DFT (PBE) predicts that gamma-silicon nitride (remark: doubtful: it includes the strain energy of another functional's geometry) has an energy relative to the P31c structure of 136.2 meV/atom.